| compound | symmetry | functional | mean atomic volume [Å^3/atom] |
|---|---|---|---|
| WAsO4 | Pmm2 | r²SCAN+rVV10 | 15.7 |